First-principles data

r2SCAN meta-GGA run on tetragonal Cu2MgSiS4 in I-42m, No. 121 finished: elastic constant C33 = 101.0 GPa, elastic constant C44 = 44.50 GPa, Poisson's ratio from the Hill-averaged bulk and shear moduli = 0.324, polycrystalline P-wave velocity = 6.027 km/s, transverse acoustic velocity vT in polycrystalline form = 3.077 km/s, ΘD (elastic) = 387.8 K
vdW-DF run on hexagonal InGaSSe in P63mc, No. 186 finished: elastic constant C33 = 24.06 GPa, elastic constant C44 = 4.17 GPa, Poisson's ratio from the Hill-averaged bulk and shear moduli = 0.286
DFT (PBEsol) run on rhombohedral RbK2LaBr6 in R3, No. 146 finished: elastic constant C33 = 13.07 GPa, elastic constant C44 = 4.56 GPa, Poisson's ratio from the Hill-averaged bulk and shear moduli = 0.365, polycrystalline P-wave velocity = 2.314 km/s, transverse acoustic velocity vT in polycrystalline form = 1.067 km/s, ΘD (elastic) = 104.2 K
HSE06+D3(BJ) run on trigonal Na2ThCl6 in P-31m, No. 162 finished: elastic constant C33 = 20.89 GPa, elastic constant C44 = 4.97 GPa, max. Γ phonon freq. (computed cell) = 298.1 cm^-1, Poisson's ratio from the Hill-averaged bulk and shear moduli = 0.285
DFT (PBEsol) run on tetragonal Mg2In in I4/mmm, No. 139 finished: elastic constant C33 = 66.72 GPa, elastic constant C44 = 16.73 GPa, direction-averaged ωp = 8.768 eV, ωp (basal plane) = 9.022 eV, intraband plasma energy for polarisation parallel to the c axis = 8.234 eV, direction-averaged ρλ = 8.500 10⁻¹⁶ Ω m²
DFT (PBEsol) run on trigonal Ba3HfZrSnO9 in P3m1, No. 156 finished: elastic constant C33 = 282.3 GPa, elastic constant C44 = 104.1 GPa, Poisson's ratio from the Hill-averaged bulk and shear moduli = 0.248, polycrystalline P-wave velocity = 6.333 km/s, transverse acoustic velocity vT in polycrystalline form = 3.664 km/s, ΘD (elastic) = 498.8 K
DFT (PBEsol) run on tetragonal IrPtNiAl3 in P4mm, No. 99 finished: elastic constant C33 = 234.7 GPa, elastic constant C44 = 115.5 GPa, Poisson's ratio from the Hill-averaged bulk and shear moduli = 0.336, polycrystalline P-wave velocity = 5.267 km/s, transverse acoustic velocity vT in polycrystalline form = 2.616 km/s, ΘD (elastic) = 370.1 K
BEEF-vdW run on rhombohedral Nb3WS8 in R-3m, No. 166 finished: elastic constant C33 = 23.89 GPa, elastic constant C44 = 2.85 GPa, max. Γ phonon freq. (computed cell) = 393.7 cm^-1, Poisson's ratio from the Hill-averaged bulk and shear moduli = 0.249
DFT (PBEsol) run on tetragonal Mg4SSe2Te in P-4m2, No. 115 finished: elastic constant C33 = 51.92 GPa, elastic constant C44 = 20.21 GPa, Poisson's ratio from the Hill-averaged bulk and shear moduli = 0.363, polycrystalline P-wave velocity = 4.520 km/s, transverse acoustic velocity vT in polycrystalline form = 2.098 km/s, ΘD (elastic) = 235.1 K
DFT (PBEsol) run on tetragonal Cs2CdO2 in I4/mmm, No. 139 finished: elastic constant C33 = 57.43 GPa, elastic constant C44 = 7.64 GPa, Poisson's ratio from the Hill-averaged bulk and shear moduli = 0.337, polycrystalline P-wave velocity = 2.713 km/s, transverse acoustic velocity vT in polycrystalline form = 1.347 km/s, ΘD (elastic) = 149.4 K
DFT (PBEsol) run on KBiSeTe in R3m finished: elastic constant C33 = 46.53 GPa, elastic constant C44 = 19.95 GPa, Poisson's ratio from the Hill-averaged bulk and shear moduli = 0.262, polycrystalline P-wave velocity = 3.081 km/s, transverse acoustic velocity vT in polycrystalline form = 1.750 km/s, ΘD (elastic) = 180.9 K
DFT (PBEsol) run on NiVP2 in P63/mmc finished: elastic constant C33 = 349.1 GPa, elastic constant C44 = 143.3 GPa, Poisson's ratio from the Hill-averaged bulk and shear moduli = 0.274, polycrystalline P-wave velocity = 7.608 km/s, transverse acoustic velocity vT in polycrystalline form = 4.245 km/s, ΘD (elastic) = 605.5 K
DFT (PBEsol) run on Li7O2I3 in I4/mmm finished: elastic constant C33 = 26.64 GPa, elastic constant C44 = 20.42 GPa, Poisson's ratio from the Hill-averaged bulk and shear moduli = 0.202, polycrystalline P-wave velocity = 3.680 km/s, transverse acoustic velocity vT in polycrystalline form = 2.250 km/s, ΘD (elastic) = 292.2 K
HSEsol run on rhombohedral Gd6TeO12 in R-3, No. 148 finished: elastic constant C33 = 266.0 GPa, elastic constant C44 = 76.91 GPa, max. atomic spin moment ms = 6.909 μ_B, Poisson's ratio from the Hill-averaged bulk and shear moduli = 0.296, polycrystalline P-wave velocity = 5.654 km/s, transverse acoustic velocity vT in polycrystalline form = 3.041 km/s
DFT (PBEsol) run on Ca2Zn2SiGe in P-6m2 finished: elastic constant C33 = 58.72 GPa, elastic constant C44 = 42.33 GPa, Poisson's ratio from the Hill-averaged bulk and shear moduli = 0.193, polycrystalline P-wave velocity = 5.263 km/s, transverse acoustic velocity vT in polycrystalline form = 3.246 km/s, ΘD (elastic) = 388.6 K
HSE06 hybrid DFT run on trigonal Co2Cd2Ge in P-3m1, No. 164 finished: elastic constant C33 = 118.0 GPa, elastic constant C44 = 58.45 GPa, Poisson's ratio from the Hill-averaged bulk and shear moduli = 0.341, polycrystalline P-wave velocity = 4.331 km/s, transverse acoustic velocity vT in polycrystalline form = 2.127 km/s, ΘD (elastic) = 283.7 K
DFT (PBEsol) run on tetragonal Sr3CaBr8 in I4/mmm, No. 139 finished: elastic constant C33 = 67.00 GPa, elastic constant C44 = 5.42 GPa, Poisson's ratio from the Hill-averaged bulk and shear moduli = 0.355, polycrystalline P-wave velocity = 3.358 km/s, transverse acoustic velocity vT in polycrystalline form = 1.590 km/s, ΘD (elastic) = 168.4 K
DFT (PBEsol) run on SrPt2Al9 in P6/mmm finished: elastic constant C33 = 117.8 GPa, elastic constant C44 = 44.73 GPa, Poisson's ratio from the Hill-averaged bulk and shear moduli = 0.299, polycrystalline P-wave velocity = 5.182 km/s, transverse acoustic velocity vT in polycrystalline form = 2.775 km/s, ΘD (elastic) = 345.3 K
DFT (PBEsol) run on tetragonal LaRuRhP2 in I-4m2, No. 119 finished: elastic constant C33 = 121.6 GPa, elastic constant C44 = 39.16 GPa, direction-averaged ωp = 3.728 eV, ωp (basal plane) = 3.569 eV, intraband plasma energy for polarisation parallel to the c axis = 4.027 eV, direction-averaged ρλ = 18.66 10⁻¹⁶ Ω m²
DFT (PBEsol) run on tetragonal LaPdIrGe2 in I-4m2, No. 119 finished: elastic constant C33 = 181.4 GPa, elastic constant C44 = 70.70 GPa, direction-averaged ωp = 3.278 eV, ωp (basal plane) = 3.304 eV, intraband plasma energy for polarisation parallel to the c axis = 3.225 eV, direction-averaged ρλ = 15.94 10⁻¹⁶ Ω m²
DFT (PBEsol) run on Pb4MgSe5 in R-3m finished: elastic constant C33 = 82.91 GPa, elastic constant C44 = 42.69 GPa, Poisson's ratio from the Hill-averaged bulk and shear moduli = 0.282, polycrystalline P-wave velocity = 3.479 km/s, transverse acoustic velocity vT in polycrystalline form = 1.918 km/s, ΘD (elastic) = 212.6 K
rVV10 run on trigonal ReWSe3Te in P3m1, No. 156 finished: elastic constant C33 = 54.00 GPa, elastic constant C44 = 13.27 GPa, Poisson's ratio from the Hill-averaged bulk and shear moduli = 0.254
DFT (PBEsol) run on hexagonal Lu2ZnC in P63/mmc, No. 194 finished: elastic constant C33 = 78.31 GPa, elastic constant C44 = 8.09 GPa, Poisson's ratio from the Hill-averaged bulk and shear moduli = 0.379, polycrystalline P-wave velocity = 3.221 km/s, transverse acoustic velocity vT in polycrystalline form = 1.422 km/s, ΘD (elastic) = 180.4 K
HSE06 hybrid DFT run on hexagonal Hf2SiC in P63/mmc, No. 194 finished: elastic constant C33 = 323.7 GPa, elastic constant C44 = 131.6 GPa, Poisson's ratio from the Hill-averaged bulk and shear moduli = 0.221, polycrystalline P-wave velocity = 5.557 km/s, transverse acoustic velocity vT in polycrystalline form = 3.325 km/s, ΘD (elastic) = 439.9 K
DFT (PBEsol) run on tetragonal Rh5InAl4 in P4/mmm, No. 123 finished: elastic constant C33 = 289.0 GPa, elastic constant C44 = 103.8 GPa, Poisson's ratio from the Hill-averaged bulk and shear moduli = 0.289, polycrystalline P-wave velocity = 6.109 km/s, transverse acoustic velocity vT in polycrystalline form = 3.329 km/s, ΘD (elastic) = 461.3 K
HISS run on trigonal YTi2N3 in P-3m1, No. 164 finished: elastic constant C33 = 498.7 GPa, elastic constant C44 = 187.6 GPa, Poisson's ratio from the Hill-averaged bulk and shear moduli = 0.240, polycrystalline P-wave velocity = 9.096 km/s, transverse acoustic velocity vT in polycrystalline form = 5.316 km/s, ΘD (elastic) = 797.6 K
DFT-LDA run on ZnNbPt2 in P4/mmm finished: elastic constant C33 = 316.8 GPa, elastic constant C44 = 130.2 GPa, Poisson's ratio from the Hill-averaged bulk and shear moduli = 0.310, polycrystalline P-wave velocity = 4.919 km/s, transverse acoustic velocity vT in polycrystalline form = 2.581 km/s, ΘD (elastic) = 351.7 K
DFT (PBEsol) run on Pd2Ag3 in R-3m finished: elastic constant C33 = 245.7 GPa, elastic constant C44 = 40.58 GPa, Poisson's ratio from the Hill-averaged bulk and shear moduli = 0.354, polycrystalline P-wave velocity = 4.357 km/s, transverse acoustic velocity vT in polycrystalline form = 2.070 km/s, ΘD (elastic) = 276.9 K
DFT (PBEsol) run on tetragonal BeOsGe in I4mm, No. 107 finished: elastic constant C33 = 472.0 GPa, elastic constant C44 = 186.3 GPa, Poisson's ratio from the Hill-averaged bulk and shear moduli = 0.206, polycrystalline P-wave velocity = 6.056 km/s, transverse acoustic velocity vT in polycrystalline form = 3.686 km/s, ΘD (elastic) = 528.9 K
DFT (PBEsol) run on tetragonal MgRh2NiC in P4/mmm, No. 123 finished: elastic constant C33 = 350.5 GPa, elastic constant C44 = 77.09 GPa, Poisson's ratio from the Hill-averaged bulk and shear moduli = 0.295, polycrystalline P-wave velocity = 6.541 km/s, transverse acoustic velocity vT in polycrystalline form = 3.524 km/s, ΘD (elastic) = 509.2 K
HSE06 hybrid DFT run on rhombohedral Nb2NiAl3 in R-3m, No. 166 finished: elastic constant C33 = 345.3 GPa, elastic constant C44 = 116.3 GPa, Poisson's ratio from the Hill-averaged bulk and shear moduli = 0.216, polycrystalline P-wave velocity = 7.346 km/s, transverse acoustic velocity vT in polycrystalline form = 4.420 km/s, ΘD (elastic) = 593.6 K
DFT (PBEsol) run on Ta3W2Ni in P4/mmm finished: elastic constant C33 = 364.2 GPa, elastic constant C44 = 63.01 GPa, Poisson's ratio from the Hill-averaged bulk and shear moduli = 0.365, polycrystalline P-wave velocity = 4.480 km/s, transverse acoustic velocity vT in polycrystalline form = 2.065 km/s, ΘD (elastic) = 276.1 K